Computed values

According to vdW-DF2, KBrCl₂ (R3̄m, No. 166) (remark: without LO-TO splitting) has a highest zone-center phonon frequency of 239 cm⁻¹.
According to GGA-PBEsol, K₂Li₂PtO₄ (C2/m, No. 12) (+1% uniaxial strain along [001], other dimensions held) (remark: without LO-TO splitting) has a highest zone-center phonon frequency of 698 cm⁻¹.
At the GGA-PBEsol level, ScInSe2 (P63/mmc) (remark: without LO-TO splitting) shows a highest zone-center phonon frequency of 290 cm⁻¹.
At the r²SCAN level, Ca₈N₂P₂TeSe (Amm2, No. 38) (remark: without LO-TO splitting) shows a highest zone-center phonon frequency of 517 cm⁻¹.
According to GGA-PBEsol, InZn5 (P4/mmm) (remark: without LO-TO splitting) has a highest zone-center phonon frequency of 169 cm⁻¹.
According to SevenNet-l3i5 (machine-learned potential), CdHe₂HfF₆ (Fm3̄m, No. 225) (on the lattice of CdHe2TiF6) (remark: without LO-TO splitting) has a highest zone-center phonon frequency of 722 cm⁻¹.
According to GGA-PBEsol, LaTi₂Zn₄ (I4/mmm, No. 139) (remark: without LO-TO splitting) has a highest zone-center phonon frequency of 286 cm⁻¹.
According to GGA-PBEsol, Ag₂ZnSnS₃Te (Cm, No. 8) (remark: without LO-TO splitting) has a highest zone-center phonon frequency of 320 cm⁻¹.
According to r²SCAN, Mg₅HgS₂Se₂Te₂ (P1, No. 1) (remark: without LO-TO splitting) has a highest zone-center phonon frequency of 341 cm⁻¹.
At the GGA-PBEsol level, B2 NiMn (+3% uniaxial strain along [111]) (remark: without LO-TO splitting) shows a highest zone-center phonon frequency of 261 cm⁻¹.
According to PET-OMat-S (machine-learned potential), Cu₃InSb₂ (I4/mmm, No. 139) (remark: without LO-TO splitting) has a highest zone-center phonon frequency of 188 cm⁻¹.
According to SevenNet-l3i5 (machine-learned potential), SrTaPt (P4/nmm, No. 129) (remark: doubtful: it relaxed to a cell whose proportions differ from the given one's by over 8%; without LO-TO splitting) has a highest zone-center phonon frequency of 155 cm⁻¹.